First-principles data

With r2SCAN meta-GGA, we obtain for a Si dangling bond (backed by one Ge, one O and one Si) with P in place of the Si near the interface of HfO2/SiO2 on Si0.75Ge0.25(001) strained to Si (0.6 Å inside Si0.75Ge0.25 from interface 1, the top Si0.75Ge0.25 (001) surface capped by SiO2) (remark: one site in one model; shallow levels aren't counted) a lowest-energy charge state over the entire Si0.75Ge0.25 bandgap of 0.00 e. Calculations on an O vacancy near the interface of SiO2 on Si0.75Ge0.25(001) strained to Si (within a-SiO2, 0.7 Å beyond interface 2, first shell of 2 Si) with HISS (remark: one site in one model; shallow levels aren't counted) yield a lowest-energy charge state over the entire Si0.75Ge0.25 bandgap of 0.00 e.